{"compound": "rhombohedral InHf2C", "space_group": "#166", "method": "r2SCAN meta-GGA", "modulus of rigidity [GPa]": 94, "Young's modulus (Y) [GPa]": 229}
{"compound": "delafossite CuGaO2", "space_group": "R-3m", "system": "temperature: 300, mass of: Ga, mass: 114.8", "method": "Boltzmann equation in r2SCAN, with Ga's mass set to 114.8", "off-diagonal share of the phonon thermal conductivity at room temperature from r2SCAN Boltzmann transport with one atomic species assigned a different mass [%]": 0.45, "four-phonon contribution to the total scattering rate of heat-carrying phonons at room temperature with one element's mass modified (BTE, r2SCAN) [%]": 14.2, "κ-weighted median phonon MFP at room temperature with mass substitution on one element (Boltzmann transport, r2SCAN meta-GGA) [nm]": 155.6, "r2SCAN phonon thermal conductivity in the a direction at room temperature from Boltzmann transport theory with one element's mass artificially altered [W/(m·K)]": 21.61, "b-direction κ_ph at room temperature from the Peierls–Boltzmann equation at the r²SCAN level, with one element assigned a different atomic mass [W/(m·K)]": 21.61, "κ_L along c at room temperature (r2SCAN BTE, mass of one atomic species changed) [W/(m·K)]": 38.72}
{"compound": "Ge9O3N10", "space_group": "P63/m", "system": "temperature: 300", "method": "HSE06 hybrid DFT", "maximum directional lattice thermal conductivity κ_lat at room temperature (BTE with HSE06 force constants) [W/(m·K)]": 59.40, "mean phonon thermal conductivity κ_ph at room temperature for isotopically pure material (Boltzmann transport, HSE06) [W/(m·K)]": 28.74, "HSE06-BTE ratio of four-phonon to total scattering for heat-conducting modes at room temperature [%]": 5.5, "thermal-conductivity-weighted median phonon mean free path at room temperature from HSE06 BTE calculations [nm]": 75.7, "phonon thermal conductivity along a at room temperature from the BTE with HSE06 force constants [W/(m·K)]": 9.79, "lattice thermal conductivity κ_b at room temperature from HSE06 BTE calculations [W/(m·K)]": 9.79}
{"compound": "PrNiPbH2", "space_group": "P63/mmc", "method": "r2SCAN meta-GGA", "modulus of rigidity [GPa]": 49, "Young's modulus (Y) [GPa]": 124}
{"compound": "monoclinic AlYBa2O5", "space_group": "#11", "system": "(001) surface", "method": "r2SCAN meta-GGA", "γ_surf [J/m^2]": 1.18}
{"compound": "tetragonal NiLa3Se4", "space_group": "#122", "method": "r2SCAN meta-GGA", "modulus of rigidity [GPa]": 25, "Young's modulus (Y) [GPa]": 67}
{"compound": "cubic PdMgAs", "space_group": "#216", "system": "(110) surface", "method": "DFT (PBEsol)", "γ_surf [J/m^2]": 1.02}
{"compound": "monoclinic La2Si2ON4", "space_group": "#4", "system": "(001) surface", "method": "DFT (PBEsol)", "γ_surf [J/m^2]": 1.24}
{"compound": "monoclinic LaBO3", "space_group": "#11", "system": "temperature: 300", "method": "Boltzmann equation in PET-MAD, on a structure that the potential relaxed and DFT didn't", "proportion of lattice thermal conductivity due to interband phonon tunnelling at room temperature (Boltzmann transport, machine-learned interatomic potential) [%]": 33.00, "fraction of the scattering of heat-carrying phonons arising from four-phonon (4ph) processes at room temperature in a Boltzmann transport calculation with a machine learning interatomic potential (MLIP) [%]": 9.0, "mean free path above which phonons carry half of the heat at room temperature (Boltzmann transport, machine-learned potential) [nm]": 13.3, "BTE-calculated a-axis lattice thermal conductivity κ_L at room temperature using a machine learning potential (MLP) [W/(m·K)]": 1.39, "lattice thermal conductivity κ_b at room temperature from BTE calculations with an ML potential [W/(m·K)]": 1.48, "κ_ph ∥ c (300 K, BTE, ML potential) [W/(m·K)]": 1.07}
{"compound": "tetragonal Co2ZnO4", "space_group": "#91", "method": "r2SCAN meta-GGA", "E_form [eV atom⁻¹]": -1.34}
{"compound": "galena (PbS)", "space_group": "Fm-3m", "method": "r2SCAN meta-GGA", "K_0 [GPa]": 58, "observed": "bulk modulus = 59.3 GPa (galena)"}
{"compound": "rhombohedral Sn4As", "space_group": "#166", "method": "r2SCAN, from the Fermi surface", "directionally averaged Drude plasma energy [eV]": 6.36}
{"compound": "tetragonal AgKSe2", "space_group": "#127", "method": "r2SCAN+rVV10", "cell volume per atom [Å3/atom]": 26.9}
{"compound": "monoclinic CuRu5V3Ge", "space_group": "#8", "method": "r2SCAN meta-GGA", "cell volume per atom [Å3/atom]": 13.2}
{"compound": "monoclinic Sc2PbBa2S6", "space_group": "#15", "system": "(11-1) surface", "method": "r2SCAN meta-GGA", "γ_surf [J/m^2]": 0.43}
{"compound": "MgZnSi2P4", "space_group": "P21", "method": "r2SCAN+rVV10", "modulus of rigidity [GPa]": 45, "Young's modulus (Y) [GPa]": 116}
{"compound": "Ba3CaCe3ThAs8", "space_group": "R-3m", "method": "r2SCAN+rVV10", "K_0 [GPa]": 60}
{"compound": "rhombohedral CdYLa6", "space_group": "#155", "system": "spin-orbit: if heavy", "method": "anisotropic Eliashberg theory in r2SCAN", "anisotropic Eliashberg T_c (r2SCAN, with any spin-orbit correction) [K]": 9.1}
{"compound": "triclinic GeCOF6", "space_group": "#1", "method": "BSE on r2SCAN", "linear dichroism in C K-edge XAS [Mb]": 28.10, "E_CBM − E_peak for the first C K-edge XANES peak (BSE) [eV]": 7.5}
{"compound": "cubic Sc2BeS4", "space_group": "#227", "method": "GW (G₀W₀@r2SCAN)", "theoretical energy band gap [eV]": 1.97}
{"compound": "Ni3Ga2Al", "space_group": "P-6m2", "system": "spin-orbit: if heavy", "method": "r2SCAN meta-GGA", "minimum eigenvalue of the electron-phonon resistivity tensor ρ_e-ph at room temperature [micro-ohm cm]": 2.73, "ρ_max/ρ_min over crystal directions": 9.33, "phonon-limited resistivity at 77 K from the Ziman formula (r2SCAN, including any spin-orbit correction) [micro-ohm cm]": 0.82, "relative increase in electron-phonon resistivity with temperature at room temperature in r²SCAN (spin-orbit correction included, if any) [% per K]": 0.379, "Drude momentum relaxation time of electrons at room temperature in r2SCAN, with any spin-orbit coupling correction included [fs]": 23.5, "unscreened free-carrier plasma energy (r2SCAN meta-GGA, any SOC correction included) [eV]": 5.56}
{"compound": "tetragonal Au5IrFe2", "space_group": "#123", "system": "(001) surface", "method": "r2SCAN meta-GGA", "γ_surf [J/m^2]": 0.99}
{"compound": "rhombohedral Ti3O", "space_group": "#167", "system": "(10-10) surface", "method": "r2SCAN meta-GGA", "γ_surf [J/m^2]": 2.23}
{"compound": "CsRbHfWB2O9", "space_group": "C2", "method": "r2SCAN meta-GGA", "static dielectric constant": 8.1}
{"compound": "NaBaBr3", "space_group": "Pnma", "method": "r2SCAN meta-GGA", "cell volume per atom [Å3/atom]": 30.8}
{"compound": "tetragonal ZnSiAs2", "space_group": "#115", "system": "(210) surface", "method": "r2SCAN+rVV10", "γ_surf [J/m^2]": 0.91}
{"compound": "cubic NbBi2NaO6", "space_group": "#205", "method": "r2SCAN+U", "E_form [eV atom⁻¹]": -2.04}
{"compound": "CaThV2O8", "space_group": "I-4", "method": "r2SCAN+U", "mass density [g cm⁻³]": 5.50, "energy above the lowest-energy combination of other phases [meV/atom]": 26}
{"compound": "Ag2Ti2VO6(PO4)", "space_group": "P21", "system": "(10-2) surface", "method": "r2SCAN+rVV10", "γ_surf [J/m^2]": 0.94}
{"compound": "tetragonal ZnCuO2", "space_group": "#131", "method": "r2SCAN+U", "total magnetic moment per atom [Bohr magnetons per atom]": 0.00}
{"compound": "tetragonal VO5S", "space_group": "#75", "system": "temperature: 300", "method": "Boltzmann equation in r2SCAN+U+rVV10", "mean fractional phonon linewidth ⟨Γ/ω⟩ at room temperature from r²SCAN+U [%]": 1.0, "coherence fraction κ_C/κ_L at room temperature (r2SCAN+U, BTE) [%]": 2.20}
{"compound": "tetragonal Cd4SiAs4", "space_group": "#141", "system": "(100) surface", "method": "r2SCAN+rVV10", "γ_surf [J/m^2]": 0.48}